formula & symmetry & theory & remark & mixing energy relative to SbInS3 and SbGaS3 in the R3c structure [meV atom⁻¹] \\
\hline
Sb2InGaS6 & R3, no. 146 & DFT-HSE06 & doubtful: the cell and its end members may not have kept one structure & 5.802 \\